With r²SCAN on HSE06 geometries, we obtain for the point defect Cu_{Zn} in B4 zinc oxide (charge 0, spin 1/2, about Cs symmetry, nucleus: Zn with 4 O at 1.97 Å, 3.23 Å from the atom with the most spin) (remark: its structure isn't quite that of the measured centre) an eQV_zz/h (⁶⁷Zn) of 1.63 MHz and a N↑ − N↓ in the atom's Voronoi cell of 0.004 electrons.

With r²SCAN on HSE06 geometries, we obtain for a Hf_{In}-O_{i} pair in InGaZnO4 (IGZO) [P2/m, no. 10] (Ga and Zn ordered in rows, charge 0, spin 1/2, on the In site with 6 O at a mean 2.19 Å, about Cs symmetry, nucleus: Zn with 6 O at 2.02 to 2.26 Å, 2.07 Å from the atom with the most spin) (remark: this charge is never the stable one) an eQV_zz/h (⁶⁷Zn) of 14.6 MHz and a N↑ − N↓ in the atom's Voronoi cell of -0.001 electrons.